First-principles data

* gallium(III) arsenide in No. 216, Frank partial bounding an intrinsic stacking fault, Burgers vector 1/3⟨111⟩, line along ⟨110⟩, fault plane (111), core structure: 5/7 ring, with every atom fourfold, dipole array with cores 17 Å apart: r²SCAN (remark: not checked against measurements) lowest Voronoi volume change per atom with respect to the bulk, As core -9.7 %, max[(V_Voronoi − V_bulk)/V_bulk] over atoms at the As core 10.1 %
* indium(III) arsenide in No. 216, pure-edge Lomer dislocation with b = a/2⟨110⟩, Burgers vector 1/2⟨110⟩, line along ⟨110⟩, glide plane (001), core structure: 5/7 ring, dipole array with cores 21 Å apart: r²SCAN (remark: not checked against measurements; the crystal between the cell's cores is strongly sheared) lowest Voronoi volume change per atom with respect to the bulk, As core -9.5 %, max[(V_Voronoi − V_bulk)/V_bulk] over atoms at the As core 15.2 %
* tantalum metal in No. 229, edge dislocation with a ⟨100⟩ Burgers vector, Burgers vector ⟨100⟩, line along ⟨011⟩, glide plane (011), dipole array with cores 23 Å apart: GGA-PBEsol (remark: not checked against measurements) minimum relative change in atomic Voronoi volume at the dislocation core, relative to bulk -10.0 %, maximum change in atomic Voronoi volume relative to bulk at the dislocation core 23.5 %
* Co in P63/mmc, basal ⟨a⟩ edge dislocation, Burgers vector 1/3⟨11-20⟩, line along ⟨1-100⟩, glide plane (0001), dipole array with cores 22 Å apart: RPBE (remark: not checked against measurements) minimum relative change in atomic Voronoi volume at the dislocation core, relative to bulk -3.2 %, maximum change in atomic Voronoi volume relative to bulk at the dislocation core 6.7 %, edge-component core width (25%–75% of the slip) 10.2 angstrom
* ZnSe in F-43m, perfect 60° dislocation, Burgers vector 1/2⟨110⟩, line along ⟨110⟩, glide plane (111), lowest core structure found, dipole array with cores 19 Å apart: r²SCAN (remark: not checked against measurements) lowest Voronoi volume change per atom with respect to the bulk, Se core -3.3 %, max[(V_Voronoi − V_bulk)/V_bulk] over atoms at the Se core 9.3 %
* Al in Fm-3m, Lomer edge dislocation, Burgers vector 1/2⟨110⟩, line along ⟨110⟩, glide plane (001), core structure: spread on (001), dipole array with cores 42 Å apart: GGA-PBEsol (remark: not checked against measurements) minimum relative change in atomic Voronoi volume at the dislocation core, relative to bulk -4.0 %, maximum change in atomic Voronoi volume relative to bulk at the dislocation core 17.5 %
* aluminum nitride in No. 186, 30° basal-plane Shockley partial, Burgers vector 1/3⟨1-100⟩, line along ⟨11-20⟩, glide plane (0001), core structure: Al core: glide set, with its core atoms paired along the line; N core: glide set, unreconstructed, dipole array with cores 14 Å apart: r²SCAN (remark: not checked against measurements) lowest Voronoi volume change per atom with respect to the bulk, Al core -3.6 %, max[(V_Voronoi − V_bulk)/V_bulk] over atoms at the Al core 16.3 %